{"formula": "KMgP", "sg": "P4/nmm, tetragonal", "case": "temperature: 300, carriers: electrons, doping: 19", "xc": "AMSET in r²SCAN", "AMSET-calculated electron mobility μ_e at 300 K [cm²/(V s)]": 117, "Seebeck coefficient calculated with AMSET at 300 K and an electron concentration of 10¹⁹ cm⁻³ [μV K⁻¹]": -138, "maximum n-type power factor at 300 K (AMSET) [μW/(cm K²)]": 5.1}
{"formula": "Sb2TeS2", "sg": "R3m, rhombohedral", "xc": "AMSET without the carriers' screening of phonons (r²SCAN's bands fitted to HSE06's, with spin-orbit coupling)", "AMSET-calculated electron mobility μ_e at 300 K [cm²/(V s)]": 143, "maximum n-type power factor at 300 K (AMSET) [μW/(cm K²)]": 4.0, "Seebeck coefficient calculated with AMSET at 300 K and an electron concentration of 10¹⁹ cm⁻³ [μV K⁻¹]": -150, "maximum figure of merit zT under electron doping at 300 K using an assumed lattice thermal conductivity": 0.11, "AMSET electron mobility along the second-best axis at 300 K [cm²/(V s)]": 184, "electron POP scattering rate at 300 K (undoped crystal) [per ps]": 44.8}
{"formula": "Be4Te3Se", "sg": "P-4m2", "xc": "AMSET without the carriers' screening of phonons (r²SCAN's bands fitted to HSE06's, with spin-orbit coupling)", "AMSET-calculated electron mobility μ_e at 300 K [cm²/(V s)]": 408, "maximum n-type power factor at 300 K (AMSET) [μW/(cm K²)]": 7.7, "Seebeck coefficient calculated with AMSET at 300 K and an electron concentration of 10¹⁹ cm⁻³ [μV K⁻¹]": -205, "maximum figure of merit zT under electron doping at 300 K using an assumed lattice thermal conductivity": 0.18, "AMSET electron mobility along the second-best axis at 300 K [cm²/(V s)]": 546, "electron POP scattering rate at 300 K (undoped crystal) [per ps]": 7.7}
{"formula": "YSc2N3", "sg": "P-3m1, trigonal", "xc": "AMSET without the carriers' screening of phonons (r²SCAN's bands fitted to HSE06's, with spin-orbit coupling)", "AMSET-calculated electron mobility μ_e at 300 K [cm²/(V s)]": 695, "maximum n-type power factor at 300 K (AMSET) [μW/(cm K²)]": 26.9, "Seebeck coefficient calculated with AMSET at 300 K and an electron concentration of 10¹⁹ cm⁻³ [μV K⁻¹]": -194, "maximum figure of merit zT under electron doping at 300 K using an assumed lattice thermal conductivity": 0.71, "AMSET electron mobility along the second-best axis at 300 K [cm²/(V s)]": 692, "electron POP scattering rate at 300 K (undoped crystal) [per ps]": 9.6}
{"formula": "Ba3ThTe7", "sg": "Imm2, orthorhombic", "xc": "AMSET without the carriers' screening of phonons (r²SCAN's bands fitted to HSE06's, with spin-orbit coupling)", "AMSET-calculated electron mobility μ_e at 300 K [cm²/(V s)]": 67, "maximum n-type power factor at 300 K (AMSET) [μW/(cm K²)]": 9.4, "Seebeck coefficient calculated with AMSET at 300 K and an electron concentration of 10¹⁹ cm⁻³ [μV K⁻¹]": -284, "maximum figure of merit zT under electron doping at 300 K using an assumed lattice thermal conductivity": 0.25, "AMSET electron mobility along the second-best axis at 300 K [cm²/(V s)]": 17, "electron POP scattering rate at 300 K (undoped crystal) [per ps]": 90.1}
{"formula": "tetragonal silver gallium sulfide", "xc": "AMSET without the carriers' screening of phonons (r²SCAN's bands fitted to HSE06's, with spin-orbit coupling)", "AMSET-calculated electron mobility μ_e at 300 K [cm²/(V s)]": 318, "maximum n-type power factor at 300 K (AMSET) [μW/(cm K²)]": 3.0, "Seebeck coefficient calculated with AMSET at 300 K and an electron concentration of 10¹⁹ cm⁻³ [μV K⁻¹]": -115, "maximum figure of merit zT under electron doping at 300 K using an assumed lattice thermal conductivity": 0.08, "AMSET electron mobility along the second-best axis at 300 K [cm²/(V s)]": 301, "electron POP scattering rate at 300 K (undoped crystal) [per ps]": 23.2}
{"formula": "AgIn3P2Te2", "sg": "P-4m2, tetragonal", "xc": "AMSET without the carriers' screening of phonons (r²SCAN's bands fitted to HSE06's, with spin-orbit coupling)", "AMSET-calculated electron mobility μ_e at 300 K [cm²/(V s)]": 2317, "maximum n-type power factor at 300 K (AMSET) [μW/(cm K²)]": 6.1, "Seebeck coefficient calculated with AMSET at 300 K and an electron concentration of 10¹⁹ cm⁻³ [μV K⁻¹]": -63, "maximum figure of merit zT under electron doping at 300 K using an assumed lattice thermal conductivity": 0.16, "AMSET electron mobility along the second-best axis at 300 K [cm²/(V s)]": 2384, "electron POP scattering rate at 300 K (undoped crystal) [per ps]": 8.5}
{"formula": "TeSe5", "sg": "C2, monoclinic", "xc": "AMSET without the carriers' screening of phonons (r²SCAN's bands fitted to HSE06's, with spin-orbit coupling)", "AMSET-calculated electron mobility μ_e at 300 K [cm²/(V s)]": 336, "Seebeck coefficient calculated with AMSET at 300 K and an electron concentration of 10¹⁹ cm⁻³ [μV K⁻¹]": -174, "AMSET electron mobility along the second-best axis at 300 K [cm²/(V s)]": 286, "electron POP scattering rate at 300 K (undoped crystal) [per ps]": 13.4, "polar optical phonon (POP) fraction of intrinsic electron scattering at 300 K [%]": 59, "electrical conductivity at an electron concentration of 10¹⁹ cm⁻³ and 300 K (AMSET) [S/cm]": 344}
{"formula": "stannite silver zinc tin sulfide", "xc": "AMSET without the carriers' screening of phonons (r²SCAN's bands fitted to HSE06's, with spin-orbit coupling)", "AMSET-calculated electron mobility μ_e at 300 K [cm²/(V s)]": 342, "maximum n-type power factor at 300 K (AMSET) [μW/(cm K²)]": 3.4, "Seebeck coefficient calculated with AMSET at 300 K and an electron concentration of 10¹⁹ cm⁻³ [μV K⁻¹]": -116, "maximum figure of merit zT under electron doping at 300 K using an assumed lattice thermal conductivity": 0.09, "AMSET electron mobility along the second-best axis at 300 K [cm²/(V s)]": 361, "electron POP scattering rate at 300 K (undoped crystal) [per ps]": 23.1}
{"formula": "AgScSe2", "sg": "P3m1", "case": "temperature: 300, bands: hse06, carriers: electrons, doping: 19", "xc": "AMSET without the carriers' screening of phonons (r²SCAN's bands fitted to HSE06's, with spin-orbit coupling)", "AMSET-calculated electron mobility μ_e at 300 K [cm²/(V s)]": 18, "AMSET electron mobility along the second-best axis at 300 K [cm²/(V s)]": 20, "polar optical phonon (POP) fraction of intrinsic electron scattering at 300 K [%]": 90, "electron POP scattering rate at 300 K (undoped crystal) [per ps]": 98.5, "AMSET-calculated mobility at 300 K for an electron concentration of 10¹⁹ cm⁻³ [cm²/(V s)]": 15, "electrical conductivity at an electron concentration of 10¹⁹ cm⁻³ and 300 K (AMSET) [S/cm]": 24}
{"formula": "Cu2MgSiTe4", "sg": "I-42m, tetragonal", "case": "temperature: 300, bands: hse06, carriers: electrons, doping: 19", "xc": "AMSET (r²SCAN's bands fitted to HSE06's, with spin-orbit coupling)", "AMSET-calculated electron mobility μ_e at 300 K [cm²/(V s)]": 310, "AMSET electron mobility along the second-best axis at 300 K [cm²/(V s)]": 343, "polar optical phonon (POP) fraction of intrinsic electron scattering at 300 K [%]": 88, "electron POP scattering rate at 300 K (undoped crystal) [per ps]": 13.3, "AMSET-calculated mobility at 300 K for an electron concentration of 10¹⁹ cm⁻³ [cm²/(V s)]": 190, "electrical conductivity at an electron concentration of 10¹⁹ cm⁻³ and 300 K (AMSET) [S/cm]": 304}
{"formula": "Cu2ZnGeTeS3", "sg": "Cm", "xc": "AMSET without the carriers' screening of phonons (r²SCAN's bands fitted to HSE06's, with spin-orbit coupling)", "AMSET-calculated electron mobility μ_e at 300 K [cm²/(V s)]": 621, "maximum n-type power factor at 300 K (AMSET) [μW/(cm K²)]": 7.4, "Seebeck coefficient calculated with AMSET at 300 K and an electron concentration of 10¹⁹ cm⁻³ [μV K⁻¹]": -133, "maximum figure of merit zT under electron doping at 300 K using an assumed lattice thermal conductivity": 0.17, "AMSET electron mobility along the second-best axis at 300 K [cm²/(V s)]": 617, "electron POP scattering rate at 300 K (undoped crystal) [per ps]": 13.1}
{"formula": "In4Te3 (tetraindium tritelluride)", "sg": "Pnnm, orthorhombic", "xc": "AMSET without the carriers' screening of phonons (r²SCAN's bands fitted to HSE06's, with spin-orbit coupling)", "AMSET-calculated electron mobility μ_e at 300 K [cm²/(V s)]": 353, "maximum n-type power factor at 300 K (AMSET) [μW/(cm K²)]": 5.2, "Seebeck coefficient calculated with AMSET at 300 K and an electron concentration of 10¹⁹ cm⁻³ [μV K⁻¹]": -109, "maximum figure of merit zT under electron doping at 300 K using an assumed lattice thermal conductivity": 0.13, "AMSET electron mobility along the second-best axis at 300 K [cm²/(V s)]": 359, "electron POP scattering rate at 300 K (undoped crystal) [per ps]": 29.4}
{"formula": "Mg2SnGeN4", "sg": "Pmn21", "xc": "AMSET without the carriers' screening of phonons (r²SCAN's bands fitted to HSE06's, with spin-orbit coupling)", "AMSET-calculated electron mobility μ_e at 300 K [cm²/(V s)]": 727, "maximum n-type power factor at 300 K (AMSET) [μW/(cm K²)]": 4.0, "Seebeck coefficient calculated with AMSET at 300 K and an electron concentration of 10¹⁹ cm⁻³ [μV K⁻¹]": -103, "maximum figure of merit zT under electron doping at 300 K using an assumed lattice thermal conductivity": 0.12, "AMSET electron mobility along the second-best axis at 300 K [cm²/(V s)]": 663, "electron POP scattering rate at 300 K (undoped crystal) [per ps]": 7.0}
{"formula": "SrAuO2", "sg": "C2/m, monoclinic", "case": "temperature: 300, carriers: electrons, doping: 19", "xc": "AMSET in r²SCAN with spin-orbit coupling", "AMSET-calculated electron mobility μ_e at 300 K [cm²/(V s)]": 21, "Seebeck coefficient calculated with AMSET at 300 K and an electron concentration of 10¹⁹ cm⁻³ [μV K⁻¹]": -291, "maximum n-type power factor at 300 K (AMSET) [μW/(cm K²)]": 10.8}
{"formula": "NdGaO3 (neodymium gallate)", "sg": "Pnma, orthorhombic", "case": "temperature: 300, carriers: electrons, doping: 19", "xc": "AMSET in r²SCAN", "AMSET-calculated electron mobility μ_e at 300 K [cm²/(V s)]": 85, "Seebeck coefficient calculated with AMSET at 300 K and an electron concentration of 10¹⁹ cm⁻³ [μV K⁻¹]": -160, "maximum n-type power factor at 300 K (AMSET) [μW/(cm K²)]": 3.6}